{"formula": "WCoP8", "sg": "P-31c", "xc": "DFT-r2SCAN", "unscreened plasma energy of free electrons [eV]": 2.64, "least unscreened plasma energy over polarisations [eV]": 2.25, "sunlight absorbed by an opaque piece [%]": 53, "daylight through a 10 nm film [%]": 21, "width of hyperbolic range [eV]": 0.00, "mean interband ε2 from 800 to 2500 nm": 13}
{"formula": "FSe", "sg": "P1", "xc": "r2SCAN+rVV10", "bulk modulus [GPa]": 14}
{"formula": "CoO8Pt3", "sg": "R-3m", "xc": "r2SCAN+rVV10", "volume [Å³/atom]": 11}
{"formula": "AuBaGa2Ni", "sg": "P4/nmm", "xc": "DFT-r2SCAN", "electrons per atom (filled shells, Ba 5p)": 5.9, "band centre from the Fermi level (filled shells, Ba 5p) [eV]": -13.35, "electrons per atom (filled shells, Ni 3d)": 8.9, "band centre from the Fermi level (filled shells, Ni 3d) [eV]": -1.64, "electrons per atom (filled shells, Au 5d)": 9.6, "band centre from the Fermi level (filled shells, Au 5d) [eV]": -4.92}
{"formula": "InO8RbS2", "sg": "C2/m", "xc": "r2SCAN + spin-orbit coupling", "valence spin splitting [meV]": 0.00, "valence spin splitting coefficient α [eV Å]": 0.00, "conduction spin splitting [meV]": 0.00, "conduction spin splitting coefficient α [eV Å]": 0.00}
{"formula": "AlNO8SiY4", "sg": "P2_1/c", "xc": "r2SCAN + spin-orbit coupling", "valence spin splitting [meV]": 0.00, "valence spin splitting coefficient α [eV Å]": 0.00, "conduction spin splitting [meV]": 0.00, "conduction spin splitting coefficient α [eV Å]": 0.00}
{"formula": "Ba3Ag4Al4", "sg": "I-43m", "xc": "DFT-r2SCAN", "formation energy [eV/atom]": -0.2}
{"formula": "Au12Ca", "sg": "I4/mmm", "xc": "DFT-r2SCAN", "electrons per atom (filled shells, Au 5d)": 9.8, "band centre from the Fermi level (filled shells, Au 5d) [eV]": -4.27}
{"formula": "C9H12N2O3", "sg": "P-1", "xc": "r2SCAN+rVV10", "mean Bader charge (C) [e]": 0.60, "mean Bader charge (H) [e]": 0.06, "mean Bader charge (O) [e]": -1.19, "mean Bader charge (N) [e]": -1.28}
{"formula": "AsAuLa", "sg": "P3m1", "xc": "DFT-r2SCAN", "mean Bader charge (La) [e]": 1.65, "mean Bader charge (Au) [e]": -0.96, "mean Bader charge (As) [e]": -0.70}
{"formula": "CuGa4Ni", "sg": "I4/mcm", "xc": "DFT-r2SCAN", "permittivity at 633 nm (ε1)": -7.0, "permittivity at 633 nm (ε2)": 17}
{"formula": "Cr2Ir", "sg": "Fd-3m", "xc": "DFT-r2SCAN", "states at the Fermi level [per eV per atom]": 0.63}